Computed values

* orthorhombic lanthanum yttriate: OFR2 (remark: doubtful: it includes the strain energy of another functional's geometry) enthalpy of formation -3.62 eV per atom
* intermetallic HfZr2Rh3 (Immm): OFR2 (remark: doubtful: it includes the strain energy of another functional's geometry) enthalpy of formation -0.86 eV per atom
* Sc2Te3 (scandium sesquitelluride) (R-3c): WC (remark: doubtful: it includes the strain energy of another functional's geometry) enthalpy of formation -1.19 eV per atom
* GaAl4N5 (Immm): r²SCAN enthalpy of formation -1.19 eV per atom